Simulation summary

Ru/Pt(100) (single adatom) was studied in r2SCAN+rVV10, where its distance to the nearest Pt atom (at the easiest hop's saddle) equals 2.38 Å, its height above the clean surface's outermost atom (at the easiest hop's saddle) equals 1.83 Å, its Bader charge (at the easiest hop's saddle) equals 0.53 e and its magnitude of its Hirshfeld spin moment (at the easiest hop's saddle) equals 2.90 μB.